With r2SCAN on HSE06 geometries, we obtain for the Fe-B pair (Feᵢ–B_Si) in Si (silicon) (charge 0, spin 3/2, about C3v symmetry, nucleus: Si with 4 Si at 2.36 to 2.39 Å and 1 Fe at 2.81 Å, 2.81 Å from the atom with the most spin, mean of 3 alike) a N↑ − N↓ in the atom's Voronoi cell of -0.016 electrons.
With r2SCAN on HSE06 geometries, we obtain for Cr incorporated on the Si sublattice (Cr_Si) in 4H-silicon carbide (4H polytype, charge +1, spin 1/2, on the hexagonal site of Si, about C1 symmetry, nucleus: Si with 4 C at 1.87 to 1.91 Å, 3.11 Å from the atom with the most spin) a N↑ − N↓ in the atom's Voronoi cell of 0.012 electrons.